First-principles data

Within PBE, ZrSi3O8 (C2/m) is found to have a direction-averaged hole mass mh (harmonic mean) of 1.624 m_0.

ordered W0.75Mo0.25Si2 (C2/m) was studied in PBEsol, where its mean density of states in a window of roughly ±0.4 eV centred on EF equals 0.124 states/eV per atom.